Relaxed structures from a DFT study of Ag3Sn (Pmmn); D0a structure, axes b < c < a, in shear on (010) along [100]

They can include metastable forms, forms that only their symmetry keeps from distorting, and reference structures, such as a clean host or a free molecule. Many lattices were held, and may come from another functional.

The crystal (Ag3Sn), relaxed in r2SCAN with its shear strain held at 1.4% and its other strains free:
{"group": "P2/c", "cell": {"a": 4.815, "b": 5.19, "c": 7.672, "beta": 128.07}, "sites": [["Ag", "2f", 0.5, 0.3259, 0.75], ["Ag", "4g", 0.2506, 0.1633, 0.0006], ["Sn", "2e", 0, 0.3311, 0.25]]}

The crystal (Ag3Sn), relaxed in r2SCAN with its shear strain held at 3.5% and its other strains free:
{"group": "P2/c", "cell": {"a": 4.827, "b": 5.189, "c": 7.593, "beta": 127.44}, "sites": [["Ag", "2f", 0.5, 0.3261, 0.75], ["Ag", "4g", 0.2505, 0.1629, 0.0006], ["Sn", "2e", 0, 0.3316, 0.25]]}

The crystal (Ag3Sn), relaxed in r2SCAN with its shear strain held at 7% and its other strains free:
{"group": "P2/c", "cell": {"a": 4.86, "b": 5.193, "c": 7.461, "beta": 126.55}, "sites": [["Ag", "2f", 0.5, 0.3283, 0.75], ["Ag", "4g", 0.2503, 0.1605, 0.0006], ["Sn", "2e", 0, 0.3337, 0.25]]}

The crystal (Ag3Sn), relaxed in r2SCAN with its shear strain held at 10.5% and its other strains free:
{"group": "P2/c", "cell": {"a": 4.917, "b": 5.193, "c": 7.335, "beta": 125.92}, "sites": [["Ag", "2f", 0.5, 0.3315, 0.75], ["Ag", "4g", 0.2504, 0.1569, 0.0008], ["Sn", "2e", 0, 0.3372, 0.25]]}

The crystal (Ag3Sn), relaxed in r2SCAN with its shear strain held at 14% and its other strains free:
{"group": "P2/c", "cell": {"a": 4.997, "b": 5.182, "c": 7.222, "beta": 125.53}, "sites": [["Ag", "2f", 0.5, 0.3358, 0.75], ["Ag", "4g", 0.251, 0.1526, 0.001], ["Sn", "2e", 0, 0.3419, 0.25]]}

The crystal (Ag3Sn), relaxed in r2SCAN with its shear strain held at 17.5% and its other strains free:
{"group": "P2/c", "cell": {"a": 5.084, "b": 5.166, "c": 7.119, "beta": 125.23}, "sites": [["Ag", "2f", 0.5, 0.342, 0.75], ["Ag", "4g", 0.2518, 0.1474, 0.0013], ["Sn", "2e", 0, 0.3469, 0.25]]}

The crystal (Ag3Sn), relaxed in r2SCAN with its shear strain held at 8.75% and its other strains free:
{"group": "P2/c", "cell": {"a": 4.886, "b": 5.192, "c": 7.398, "beta": 126.2}, "sites": [["Ag", "2f", 0.5, 0.3297, 0.75], ["Ag", "4g", 0.2503, 0.1589, 0.0007], ["Sn", "2e", 0, 0.3352, 0.25]]}

The crystal (Ag3Sn), relaxed in r2SCAN with its shear strain held at 9.63% and its other strains free:
{"group": "P2/c", "cell": {"a": 4.901, "b": 5.192, "c": 7.367, "beta": 126.05}, "sites": [["Ag", "2f", 0.5, 0.3304, 0.75], ["Ag", "4g", 0.2504, 0.1581, 0.0007], ["Sn", "2e", 0, 0.3361, 0.25]]}

The crystal (Ag3Sn), relaxed in r2SCAN with its shear strain held at 12.12% and its other strains free:
{"group": "P2/c", "cell": {"a": 4.954, "b": 5.186, "c": 7.284, "beta": 125.72}, "sites": [["Ag", "2f", 0.5, 0.3332, 0.75], ["Ag", "4g", 0.2507, 0.1553, 0.0009], ["Sn", "2e", 0, 0.3391, 0.25]]}

The crystal (Ag3Sn), relaxed in PBEsol with its shear strain held at 1.4% and its other strains free:
{"group": "P2/c", "cell": {"a": 4.763, "b": 5.133, "c": 7.569, "beta": 128.19}, "sites": [["Ag", "2f", 0.5, 0.3259, 0.75], ["Ag", "4g", 0.2509, 0.1631, 0.001], ["Sn", "2e", 0, 0.3329, 0.25]]}

The crystal (Ag3Sn), relaxed in PBEsol with its shear strain held at 3.5% and its other strains free:
{"group": "P2/c", "cell": {"a": 4.775, "b": 5.131, "c": 7.492, "beta": 127.57}, "sites": [["Ag", "2f", 0.5, 0.3263, 0.75], ["Ag", "4g", 0.2508, 0.1625, 0.001], ["Sn", "2e", 0, 0.3334, 0.25]]}

The crystal (Ag3Sn), relaxed in PBEsol with its shear strain held at 7% and its other strains free:
{"group": "P2/c", "cell": {"a": 4.808, "b": 5.134, "c": 7.363, "beta": 126.67}, "sites": [["Ag", "2f", 0.5, 0.3282, 0.75], ["Ag", "4g", 0.2504, 0.1604, 0.001], ["Sn", "2e", 0, 0.3355, 0.25]]}

The crystal (Ag3Sn), relaxed in PBEsol with its shear strain held at 10.5% and its other strains free:
{"group": "P2/c", "cell": {"a": 4.866, "b": 5.132, "c": 7.24, "beta": 126.06}, "sites": [["Ag", "2f", 0.5, 0.3317, 0.75], ["Ag", "4g", 0.2505, 0.1566, 0.0011], ["Sn", "2e", 0, 0.3392, 0.25]]}

The crystal (Ag3Sn), relaxed in PBEsol with its shear strain held at 14% and its other strains free:
{"group": "P2/c", "cell": {"a": 4.943, "b": 5.12, "c": 7.129, "beta": 125.64}, "sites": [["Ag", "2f", 0.5, 0.3361, 0.75], ["Ag", "4g", 0.2508, 0.1524, 0.0014], ["Sn", "2e", 0, 0.3436, 0.25]]}

The crystal (Ag3Sn), relaxed in PBEsol with its shear strain held at 17.5% and its other strains free:
{"group": "P2/c", "cell": {"a": 5.025, "b": 5.104, "c": 7.028, "beta": 125.29}, "sites": [["Ag", "2f", 0.5, 0.342, 0.75], ["Ag", "4g", 0.2515, 0.1472, 0.0017], ["Sn", "2e", 0, 0.3488, 0.25]]}

The crystal (Ag3Sn), relaxed in PBEsol with its shear strain held at 8.75% and its other strains free:
{"group": "P2/c", "cell": {"a": 4.833, "b": 5.134, "c": 7.3, "beta": 126.32}, "sites": [["Ag", "2f", 0.5, 0.3298, 0.75], ["Ag", "4g", 0.2504, 0.1586, 0.001], ["Sn", "2e", 0, 0.3372, 0.25]]}

The crystal (Ag3Sn), relaxed in PBEsol with its shear strain held at 9.63% and its other strains free:
{"group": "P2/c", "cell": {"a": 4.849, "b": 5.132, "c": 7.27, "beta": 126.17}, "sites": [["Ag", "2f", 0.5, 0.3302, 0.75], ["Ag", "4g", 0.2504, 0.1581, 0.001], ["Sn", "2e", 0, 0.3379, 0.25]]}

The crystal (Ag3Sn), relaxed in PBEsol with its shear strain held at 11.99% and its other strains free:
{"group": "P2/c", "cell": {"a": 4.899, "b": 5.126, "c": 7.193, "beta": 125.87}, "sites": [["Ag", "2f", 0.5, 0.3335, 0.75], ["Ag", "4g", 0.2507, 0.1548, 0.0012], ["Sn", "2e", 0, 0.3409, 0.25]]}

The crystal (Ag3Sn), relaxed in RPBE with its shear strain held at 1.4% and its other strains free:
{"group": "P2/c", "cell": {"a": 4.937, "b": 5.313, "c": 7.856, "beta": 128.13}, "sites": [["Ag", "2f", 0.5, 0.3255, 0.75], ["Ag", "4g", 0.2507, 0.1638, 0.0007], ["Sn", "2e", 0, 0.3322, 0.25]]}

The crystal (Ag3Sn), relaxed in RPBE with its shear strain held at 3.5% and its other strains free:
{"group": "P2/c", "cell": {"a": 4.951, "b": 5.314, "c": 7.774, "beta": 127.53}, "sites": [["Ag", "2f", 0.5, 0.326, 0.75], ["Ag", "4g", 0.2502, 0.163, 0.0006], ["Sn", "2e", 0, 0.3329, 0.25]]}

The crystal (Ag3Sn), relaxed in RPBE with its shear strain held at 7% and its other strains free:
{"group": "P2/c", "cell": {"a": 4.987, "b": 5.317, "c": 7.642, "beta": 126.65}, "sites": [["Ag", "2f", 0.5, 0.328, 0.75], ["Ag", "4g", 0.2501, 0.1606, 0.0007], ["Sn", "2e", 0, 0.3353, 0.25]]}

The crystal (Ag3Sn), relaxed in RPBE with its shear strain held at 10.5% and its other strains free:
{"group": "P2/c", "cell": {"a": 5.047, "b": 5.317, "c": 7.513, "beta": 126.04}, "sites": [["Ag", "2f", 0.5, 0.3313, 0.75], ["Ag", "4g", 0.2501, 0.1569, 0.0009], ["Sn", "2e", 0, 0.339, 0.25]]}

The crystal (Ag3Sn), relaxed in RPBE with its shear strain held at 14% and its other strains free:
{"group": "P2/c", "cell": {"a": 5.129, "b": 5.298, "c": 7.405, "beta": 125.6}, "sites": [["Ag", "2f", 0.5, 0.3358, 0.75], ["Ag", "4g", 0.2507, 0.1531, 0.0011], ["Sn", "2e", 0, 0.3432, 0.25]]}

The crystal (Ag3Sn), relaxed in RPBE with its shear strain held at 17.5% and its other strains free:
{"group": "P2/c", "cell": {"a": 5.218, "b": 5.287, "c": 7.296, "beta": 125.33}, "sites": [["Ag", "2f", 0.5, 0.3417, 0.75], ["Ag", "4g", 0.2514, 0.148, 0.0015], ["Sn", "2e", 0, 0.3486, 0.25]]}

The crystal (Ag3Sn), relaxed in RPBE with its shear strain held at 8.75% and its other strains free:
{"group": "P2/c", "cell": {"a": 5.014, "b": 5.317, "c": 7.577, "beta": 126.3}, "sites": [["Ag", "2f", 0.5, 0.3294, 0.75], ["Ag", "4g", 0.25, 0.1591, 0.0008], ["Sn", "2e", 0, 0.3369, 0.25]]}

The crystal (Ag3Sn), relaxed in RPBE with its shear strain held at 9.63% and its other strains free:
{"group": "P2/c", "cell": {"a": 5.03, "b": 5.317, "c": 7.545, "beta": 126.15}, "sites": [["Ag", "2f", 0.5, 0.3302, 0.75], ["Ag", "4g", 0.2501, 0.1582, 0.0008], ["Sn", "2e", 0, 0.3378, 0.25]]}

The crystal (Ag3Sn), relaxed in RPBE with its shear strain held at 12.21% and its other strains free:
{"group": "P2/c", "cell": {"a": 5.086, "b": 5.307, "c": 7.459, "beta": 125.81}, "sites": [["Ag", "2f", 0.5, 0.3333, 0.75], ["Ag", "4g", 0.2504, 0.1552, 0.0011], ["Sn", "2e", 0, 0.3408, 0.25]]}
